Simulation summary

Q: What does DFT-HSE06 give for a Co_Ga center in beta-gallium(III) oxide (charge -1, spin 3/2, on the Ga site with 6 O at a mean 2.00 Å, about Cs symmetry, nucleus: Ga with 4 O at 1.84 Å, 3.44 Å from the atom with the most spin, mean of 2 alike) (remark: the isotropic part lacks core polarization)?
A: The gallium-69 contact hyperfine constant is 2.52 MHz and the anisotropic part (A∥ − a_iso)/2 of the ⁶⁹Ga hyperfine interaction is 0.36 MHz.

Task: estimate the r2SCAN+rVV10 result for the reaction RuCp2 → C10H9Ru* + H* (by C-H scission; RuCp2 = bis(cyclopentadienyl)ruthenium) at a full inhibitor layer of ethanol (bound by EtOH → C2H5O* + ½ H2; 4.7 per nm²) on clean Cu(111) surface (1.48 nm² cell) (remark: not checked against measurements; the inhibitors move aside, over an unknown barrier).
Answer: E(adsorbed products) − E(separated reactants) 0.42 eV

Task: estimate the DFT-r2SCAN result for wurtzite AlN with B on 8.33% of the cation sites ((0001) film at -1% biaxial strain, one quasi-random Al44B4N48 cell) (remark: the same calculation in r2SCAN+rVV10 missed its lab check).
Answer: electronic dielectric constant in the basal plane 4.22 and εzz^∞ (z ∥ c) 4.44

Q: What does r2SCAN+rVV10 give for the etch step H(g) → H (on the site's own Si), with the surface's Si-Si (the named bond) parted (the first reaction of H• near the Si-Si back bond of (*Si)2SiCl2; once the site has reacted with 1 Cl2) on Cl-terminated Si(111) with one Cl per top-layer Si atom (1.15 nm² cell) (remark: an adsorbed atom starts beneath the surface; includes the strain of a crowded layer; its electronic state is in doubt; the path was followed in a higher electronic state)?
A: The length of the newly formed Si-H bond in the product is 1.47 angstrom.

Q: What does DFT-r2SCAN give for vanadium (V, which isn't a vacancy) on Si's site in 4H-SiC (P63mc) (on the 2a site with 4 C neighbours at a mean 1.88 Å)?
A: The number of unpaired electrons in the +1 charge state is 0.0, the number of unpaired electrons in the 0 charge state is 1, the number of unpaired electrons in the -1 charge state is 2, the on-site magnetic moment of V in the 0 charge state, integrated over the PAW sphere is 0.96 Bohr magnetons and the on-site magnetic moment of V in the -1 charge state, integrated over the PAW sphere is 1.77 Bohr magnetons.

Q: What does ωB97M-V//ωB97X-D3(BJ) give for the gas-phase dissociative ionization e⁻ + SiMe3(NEtMe) → SiMe2(NEtMe) + CH3⁺ + 2 e⁻ (remark: not checked against measurements)?
A: The 0 K thermochemical threshold energy is 13.67 eV.

Task: estimate the rev-vdW-DF2 result for subsurface interstitial H under the Al-terminated Al3Ta(110) surface (1.4 H atoms/nm², most stable site 2.15 to 4.3 Å deep).
Answer: vertical position of H above the clean surface's outermost atoms -3.80 angstrom, d_min(H–Ta) 1.83 angstrom, d_min(H–Al) 1.93 angstrom and partial charge on H from Bader analysis -1.08 e

Q: What does a mean-field microkinetic model on optB88-vdW//rev-vdW-DF2 (worse than guessing on published processes) give for the Co(acac)2/Al(CH3)2Cl/H2 thermal ALD process for CoAl on Al/Co-terminated CoAl(110) (doses: 10 Pa for 2 s then 100 Pa for 10 s then 100 Pa for 10 s, with 5 s purges, acac: acetylacetonate) (remark: this model missed its lab check; the model has no sink for the precursor's carbon, so any that stays limits growth; no sign that the precursor is stable)?
A: The upper temperature limit of the ALD window (scanned from 50 to 400 °C) is 400 °C.

Q: What does transition-state theory on PBE0-D3(BJ) give for the gas-phase reaction Ir(Me-amd)(C2H4)2 + NH3 → Ir(NH2)(C2H4)2 + HMe-amd (Me-amd: N,N'-dimethylacetamidinato) (remark: not checked against measurements; the saddle lies below the separated products; the reactants first form a complex; the barrier from the reactants' complex may be much higher)?
A: The common logarithm of the pseudo-unimolecular rate constant in s⁻¹ at 200 °C with the co-reactant at 100 Pa is -6.2, the common logarithm of the pseudo-unimolecular rate constant in s⁻¹ at 300 °C with the co-reactant at 100 Pa is -3.6 and the common logarithm of the pseudo-unimolecular rate constant in s⁻¹ at 400 °C with the co-reactant at 100 Pa is -1.7.

Task: estimate the BEEF-vdW on rev-vdW-DF2 geometries result for an ordered monolayer of the phosphonic acid C12H11O3P (R-PO(OH)2 → RPO3H* + H*, R = biphenyl-4-yl, H* on a surface anion) on clean Cu2O(111) (4.84 molecules per nm², 3 per cell) (remark: this kind of calculation missed its lab check; such changes were mostly too negative; a non-stoichiometric surface may be more stable; not every molecule is bonded to the surface; protons moved, so the layer isn't quite the equation's product; includes a rearrangement of the surface).
Answer: work function shift relative to the uncoated surface, from the vacuum potential step in the absence of band bending -1.35 eV

Q: What does r2SCAN+rVV10 give for the band of the bend of GeH bonded to three Ge (4 modes per cell) at the reacting site after the step SiH4(g) → SiH3* + H* (at two bonded surface atoms (bare Ge and bare Ge)) on otherwise H-covered Ge(110) (1.4 nm² cell) (remark: the product may have lower forms)?
A: The harmonic vibrational frequency of the band's lowest mode is 568 cm-1 and the highest harmonic frequency in the band is 578 cm-1.

Task: estimate the transition-state theory on rev-vdW-DF2//r2SCAN+rVV10 result for acetone adsorbed on amorphous SiO2 with a methylated surface, used as a model of SiOCH, having 2.8 Si-CH3 and 1.4 OH per square nanometer (1.45 nm² cell, gas at 10 Pa) (remark: not checked against measurements; one patch of a glass that a learned potential made; the slab may have a lower form).
Answer: log10 θ_mol,eq (fractional, non-reactive) at 250 °C -5.8

Q: What does scalar-relativistic PBE0 give for the sodium–krypton neutral-atom pair in isolation (lowest electronic state found, head-on collision, by centre-of-mass energy) (remark: not checked against measurements)?
A: The closest-approach distance at 1000 eV is 0.4669 angstrom and the closest-approach distance at 3000 eV is 0.3058 angstrom.

Q: What does DFT (LDA) give for the 12-formula-unit anatase TiO2 cell containing 2 Dy_Ti and 1 oxygen vacancy (V_O) (lowest arrangement found, stress-free, space group P1) (remark: not checked against measurements; the anatase cell is partly reconstructed; 4f levels left out)?
A: The calculated Eg is 2.63 eV.

Task: estimate the PBE0-D3(BJ)//ωB97X-D3(BJ) result for the gas-phase dissociative ionization e⁻ + TiFCl → TiCl⁺ + F + 2 e⁻ (remark: not checked against measurements).
Answer: 0 K thermochemical threshold energy 13.29 eV

Task: estimate the ωB97M-V//PBE0-D3(BJ) result for the gas-phase reaction PbEt → Pb + Et (remark: spin-orbit coupling is treated only roughly).
Answer: ΔH_diss(298 K) of the bond 121.9 kJ mol⁻¹, Gibbs free energy of reaction at 298 K and 1 bar 88 kJ mol⁻¹, Gibbs free energy of reaction at 500 K and 1 bar 65 kJ mol⁻¹ and Gibbs free energy of reaction at 700 K and 1 bar 42 kJ mol⁻¹

Task: estimate the harmonic transition-state theory on optB88-vdW//rev-vdW-DF2 result for the reaction Ru(tmm)(CO)3* → Ru(tmm)(CO)2* + CO* on Ru/Si-terminated CsCl-type RuSi(110) (tmm: trimethylenemethane) (remark: the same calculation in rev-vdW-DF2 missed its lab check on barriers; the saddle is mainly another motion than the bond's breaking).
Answer: log₁₀ of the forward rate constant kf (s⁻¹) at 200 °C 2.9, log₁₀ of the forward rate constant kf (s⁻¹) at 300 °C 4.4, log₁₀ of the forward rate constant kf (s⁻¹) at 400 °C 5.4, log10 of the site-normalized backward rate constant in s⁻¹ at unit coverages, 300 °C -13.8 and log10 of the reactive sticking coefficient at 300 °C -7.7

Task: estimate the PBE0-D3(BJ)//ωB97X-D3(BJ) result for the electron-induced heterolytic cleavage OsO2F → OsO2⁺ + F⁻ in the gas phase (remark: not checked against measurements).
Answer: 0 K thermochemical threshold energy 11.68 eV

Task: estimate the HSE06//r2SCAN+rVV10 result for the removal of one surface atom as TiCl4(g) on clean rutile TiO2(110) surface after O → 2 Cl exchange at 7.8 O sites per nm² (1.15 nm² cell) (remark: not checked against measurements; a rebuilt layer, which a real surface needn't reach; an upper bound; sensitive to the slab's thickness).
Answer: lowest removal energy found among the sites, with any ligands supplied by the surface -0.71 eV

Task: estimate the PBEsol on r2SCAN+rVV10 geometries result for (111)-oriented polar orthorhombic Hf0.5Zr0.5O2 (space group Pca2_1) between short-circuited (0001)-oriented ruthenium electrodes (6 cation planes thick, ordered alloy, hcp Ru strained to fit the film, abrupt single-domain model, polarization counted from cubic fluorite, with La in place of all the outermost cations and 1/2 O removed for each outermost cation at its top interface, polarized away from the top interface) (remark: not checked against measurements).
Answer: out-of-plane electric field E_film (negative if opposed to the polarization P) -3.3 MV/cm

Q: What does DFT-r2SCAN give for the fcc Ir(111) / 1 atomic plane of hcp Ti(0001) / fcc Ir(111) junction (listed from the bottom up, matched at 16:13:16 surface cells, strained by up to 1.8%, each crystal's close-packed rows turned from the last one's by 14° then 14°, the two leads twinned) (remark: an idealized interface; a layer is distorted or partly rebuilt)?
A: The lower iridium net Bader charge per unit area is -9.0 e/nm², the Bader charge transfer per unit area, Ti (positive when the Ti donates electrons) is 17.9 e/nm² and the Q_Bader/A of the upper Ir is -9.0 e/nm².

Task: estimate the r2SCAN-D4//ωB97X-D3(BJ) result for gaseous CF2ClBr (name: bromochlorodifluoromethane) (remark: not checked against measurements).
Answer: EA_ad 1.29 eV and anion vertical electron detachment energy (VEDE) 2.90 eV

Q: What does DFT-r2SCAN give for fcc Cu(111) leads across roughly 15 Å of liquid-quenched TiN (the lowest in energy of 3 small samples, listed from the bottom up, close-packed rows parallel, the two leads twinned) (remark: a learned potential made the glass; the film is partly ordered)?
A: The lower copper net Bader charge per unit area is -1.8 e/nm², the σ_Bader(TiN) is 4.0 e/nm² and the Q_Bader/A of the upper Cu is -2.2 e/nm².

Q: What does r2SCAN+rVV10 give for aluminum- and cerium-doped Pca2_1 ZrO2 with the two dopants on 6.25% and 3.12% of the cation sites respectively and 1.56% of the O sites vacant for charge compensation (stress-free, one quasi-random Zr29Al2CeO63 cell) (remark: not checked against measurements)?
A: The unit-cell dimension a is 5.265 angstrom, the lattice constant b is 5.056 angstrom and the cell parameter c is 5.069 angstrom.

Task: estimate the HISS result for oxygen vacancy near the a-Al2O3/a-InGaZn4O7 interface (1.4 Å into the amorphous InGaZn4O7 from interface 2, total charge +1, reaction: H in the O vacancy → the vacancy + H on a nearby anion) (remark: one path at one site in one model; the products have a lower arrangement; not checked against measurements).
Answer: back-reaction barrier, Eb,rev 0.92 eV and ΔE_rxn 1.09 eV

Task: estimate the r2SCAN+rVV10//rev-vdW-DF2 result for isomerization of the cyclic adsorbate cyclo[CCCHCHCH]* to ring-opened CHCHCHCC* on Mo(111) (remark: the same calculation in rev-vdW-DF2 missed its lab check).
Answer: barrier height from the adsorbed reactant to the transition state 0.90 eV

Task: estimate the DFT-r2SCAN result for ZrO2 with the monoclinic P21/c structure, Ga acceptors on 12.5% of the cation sublattice, O-site vacancies (3.12%) providing charge compensation (clamped to the polar phase's (001) plane at -2% biaxial strain, in its own lowest orientation, one quasi-random Zr28Ga4O62 cell) (remark: not checked against measurements).
Answer: shortest edge length of the pseudo-cubic unit cell 4.953 angstrom, median of the three pseudocubic lattice parameters 5.177 angstrom and longest pseudocubic lattice constant 5.335 angstrom

Task: estimate the RPBE result for the ruthenium–vacancy pair moving on the silver sublattice in Ag (silver) (path: the lowest for long-range travel) (remark: a rival form or path lies close; the same calculation in PBEsol missed its lab check).
Answer: migration volume ΔVm = ∂Em/∂P 4.8 Å^3, strain derivative of the migration barrier for biaxial strain in the (111) plane (tensile positive), minimum over orientations -26 meV/%, highest slope of migration energy vs. tensile biaxial strain in the (111) plane among hop orientations -26 meV/%, (∂Em/∂ε)_min over orientations, uniaxial stress along [100], tension positive -62 meV/% and upper limit over orientations of the slope of hopping barrier versus tensile strain, uniaxial loading along [100] 26 meV/%

Q: What does ωB97M-V without VV10//ωB97X-D3(BJ) give for gaseous PH2(NEt2) (name: (diethylamino)phosphine)?
A: The μ_tot is 1.42 D.

Q: What does r2SCAN+rVV10 on r2SCAN geometries give for one impact of a neutral 15 eV Ar atom on m-HfO2(-111) fluorinated to 18.3 F atoms/nm² (incident along the normal, aimed at a point 0.1 Å from the middle of the widest gap between the top atoms, on a line that passes 1.73 Å from F 1.0 Å above the top and 1.85 Å from F 0.3 Å above the top, slab at 0 K, at the moment of the greatest force on the projectile) (remark: not checked against measurements; one trajectory, not a mean)?
A: The system potential energy measured from that of the unperturbed target and the free projectile is 10.55 eV.

Q: What does DFT-r2SCAN give for a Sn_Ga center in ordered Ga0.125Al0.875N (#8) (an ordered alloy) (remark: this charge state isn't settled)?
A: The nearest-neighbour distance dNN of Sn (neighbour: N), charge 0 is 2.12 angstrom, the Sn displacement from the ideal lattice site, charge state 0 is 0.07 angstrom, the nearest-neighbour distance dNN of Sn (neighbour: N), charge -1 is 2.14 angstrom and the Sn displacement from the ideal lattice site, charge state -1 is 0.07 angstrom.

Q: What does LAK on r2SCAN geometries give for the 24 Ga atoms in a-InGaZnO4 model prepared by cooling at 3 K/ps (defect-free, quenched sample 1) (remark: such values missed their lab check; a learned potential made the glass)?
A: The overall mean magnitude of the ⁷¹Ga NMR quadrupolar coupling C_Q is 16.4 MHz, the mean gallium-71 quadrupolar coupling magnitude C_Q for the 15 atoms with 4 oxygen nearest neighbours is 18.7 MHz and the mean gallium-71 quadrupolar coupling magnitude C_Q for the 9 atoms with 5 oxygen nearest neighbours is 12.6 MHz.